Calculated properties

CsPb(BF4)Cl2 in P-4m2 by DFT (r2SCAN) → calculated smallest direct band-gap energy Eg,dir 4.16 eV, calculated electronic band gap Eg with SOC included 2.84 eV